Simulation summary

We ran r2SCAN+rVV10 on a surface W atom (bonded to 10 W, and to Cl of the adsorbate; level with the adsorbate-free surface's top heavy atom; one of 3 alike) beside the adsorbed product of the step SiCl4 → SiCl3* + Cl* on bare W(110) (coverage 0.88 per nm²) (remark: the product may have lower forms) and found that its minimum W–W bond length is 2.69 Å, its maximum W–W bond length is 3.19 Å and its d(W–Cl_ads) is 2.58 Å.